crystal; space group; method; exfoliation energy [meV/Å²]; exfoliation energy [meV atom⁻¹]; monolayer ionization energy [eV]; E_vac − E_CBM (monolayer) [eV]
Bi2O2(TeO3); Aem2, orthorhombic; r2SCAN+rVV10; 39.0; 55; 5.70; 2.41